According to r2SCAN+rVV10, KVMoO6 in Cm has a formation energy of -2.31 eV per atom.